Mg8SbAs3N2 [Amm2] by vdW-DF3-opt2 (remark: doubtful: it includes the strain energy of another functional's geometry) -> energy of mixing from Mg4Sb2N and Mg4As2N in the I4/mmm structure 11.14 meV/atom
Mg8Sb3AsN2 [Amm2] by r2SCAN+D4 (remark: doubtful: it includes the strain energy of another functional's geometry) -> energy of mixing from Mg4Sb2N and Mg4As2N in the I4/mmm structure 11.59 meV/atom